Computed values

Cs2KSn2F7 [C2/m, #12] was studied in r²SCAN + spin-orbit coupling, where its valence-band spin-splitting energy equals 0.00 meV, its α (VB spin splitting) equals 0.00 eV Å, its spin-splitting energy ΔE (CB) equals 0.00 meV and its SOC-induced spin-splitting parameter α (conduction band) equals 0.00 eV Å. Within r²SCAN + spin-orbit coupling, Cs2LiIrCl6 [P-3m1, #164] is found to have a valence-band spin-splitting energy of 0.00 meV, an α (VB spin splitting) of 0.00 eV Å, a spin-splitting energy ΔE (CB) of 0.00 meV and a SOC-induced spin-splitting parameter α (conduction band) of 0.00 eV Å. Within r²SCAN + spin-orbit coupling, C20H10Br2N2 [C2/c, #15] is found to have a valence-band spin-splitting energy of 0.00 meV, an α (VB spin splitting) of 0.00 eV Å, a spin-splitting energy ΔE (CB) of 0.00 meV and a SOC-induced spin-splitting parameter α (conduction band) of 0.00 eV Å. bismuth octaborate [P-1, #2] was studied in r²SCAN + spin-orbit coupling, where its valence-band spin-splitting energy equals 0.00 meV, its α (VB spin splitting) equals 0.00 eV Å, its spin-splitting energy ΔE (CB) equals 0.00 meV and its SOC-induced spin-splitting parameter α (conduction band) equals 0.00 eV Å. Tl4SnS4 [P2_1/c, #14] was studied in r²SCAN + spin-orbit coupling, where its valence-band spin-splitting energy equals 0.00 meV, its α (VB spin splitting) equals 0.00 eV Å, its spin-splitting energy ΔE (CB) equals 0.00 meV and its SOC-induced spin-splitting parameter α (conduction band) equals 0.00 eV Å. BaLaZrN3 [P21/m] was studied in r²SCAN + spin-orbit coupling, where its valence-band spin-splitting energy equals 0.00 meV, its α (VB spin splitting) equals 0.00 eV Å, its spin-splitting energy ΔE (CB) equals 0.00 meV and its SOC-induced spin-splitting parameter α (conduction band) equals 0.00 eV Å. Within r²SCAN + spin-orbit coupling, FrYCdS3 [Cmcm, #63] is found to have a valence-band spin-splitting energy of 0.00 meV, an α (VB spin splitting) of 0.00 eV Å, a spin-splitting energy ΔE (CB) of 0.00 meV and a SOC-induced spin-splitting parameter α (conduction band) of 0.00 eV Å. HgCdS2 [P-4m2, #115] was studied in r²SCAN + spin-orbit coupling, where its valence-band spin-splitting energy equals 0.00 meV, its α (VB spin splitting) equals 0.17 eV Å, its spin-splitting energy ΔE (CB) equals 0.00 meV and its SOC-induced spin-splitting parameter α (conduction band) equals 0.14 eV Å.